PBEsol predicts that Zr substituting for La in LaRuFeSi2 (I-4m2) (1 in 5) has an electronic DOS in a window of about ±0.4 eV centered on the Fermi energy of 0.731 states/eV per atom. HSEsol predicts that MoW₅Ta₆ (Immm, No. 71) has an electronic DOS in a window of about ±0.4 eV centered on the Fermi energy of 0.648 states/eV per atom. r²SCAN gives Sc₃PTe (P1̄, No. 2) an electronic DOS in a window of about ±0.4 eV centered on the Fermi energy of 0.746 states/eV per atom. r²SCAN gives Ni₈Co₄Fe (C2/m, No. 12) an electronic DOS in a window of about ±0.4 eV centered on the Fermi energy of 0.885 states/eV per atom, a spin polarization near the Fermi level of -68.12 % and a highest spin magnetic moment among all atomic sites of 3.024 Bohr magnetons. SCAN predicts that Sn₇Pd₅ (I4mm, No. 107) has an electronic DOS in a window of about ±0.4 eV centered on the Fermi energy of 0.350 states/eV per atom. AM05 gives a Tl(In) center (11-fold site) in In₄Ag₆Sr (P3, No. 143) (1 of 12 replaced) an electronic DOS in a window of about ±0.4 eV centered on the Fermi energy of 0.387 states/eV per atom. PBEsol predicts that a neutral V(Ag) center (8-fold site) in In₄Ag₃Ba (P4/mmm, No. 123) (32 atoms/cell) has an electronic DOS in a window of about ±0.4 eV centered on the Fermi energy of 0.453 states/eV per atom. PBEsol predicts that an Y(W) center in χ-Co₃W (1 of 6 replaced) has an electronic DOS in a window of about ±0.4 eV centered on the Fermi energy of 0.967 states/eV per atom and a highest spin magnetic moment among all atomic sites of 0.000 Bohr magnetons. r²SCAN predicts that a neutral Ag(Ta) center in AgCo₄Ta (F4̄3m, No. 216) (24 atoms/cell) has an electronic DOS in a window of about ±0.4 eV centered on the Fermi energy of 0.860 states/eV per atom, a spin polarization near the Fermi level of -50.65 %, a net μ_spin per cell of 25.68 Bohr magnetons and a highest spin magnetic moment among all atomic sites of 1.849 Bohr magnetons. r²SCAN predicts that a Li(Zn) center in Zn₂CuPt₉ (P4/mmm, No. 123) (1 of 8 replaced) has an electronic DOS in a window of about ±0.4 eV centered on the Fermi energy of 0.722 states/eV per atom. r²SCAN predicts that Ag₃Pd₂Pt (P3̄m1, No. 164) has an electronic DOS in a window of about ±0.4 eV centered on the Fermi energy of 0.617 states/eV per atom. M11-L gives disilicon carbide (P2/m, No. 10) an electronic DOS in a window of about ±0.4 eV centered on the Fermi energy of 0.110 states/eV per atom. r²SCAN predicts that a Hf(Ti) center (7-fold site) in Ti₅Te₄ (I4/m, No. 87) (1 of 15 replaced) has an electronic DOS in a window of about ±0.4 eV centered on the Fermi energy of 0.836 states/eV per atom. GAM predicts that IrGe₄ (P3₁21, No. 152) has an electronic DOS in a window of about ±0.4 eV centered on the Fermi energy of 0.232 states/eV per atom. LDA predicts that sudovikovite (platinum diselenide) (remark: doubtful: it relaxed to a cell whose proportions differ from the given one's by over 8%) has an electronic DOS in a window of about ±0.4 eV centered on the Fermi energy of 0.290 states/eV per atom. PBEsol gives Zn₂MoTi₃ (Cmmm, No. 65) an electronic DOS in a window of about ±0.4 eV centered on the Fermi energy of 0.854 states/eV per atom, a shear modulus (VRH average) of 45.69 GPa, a VRH-averaged elastic modulus E of 123.6 GPa, a ν_VRH of 0.352, a polycrystalline longitudinal elastic wave velocity v_l of 5.432 km s⁻¹ and an isotropic aggregate V_S of 2.594 km s⁻¹.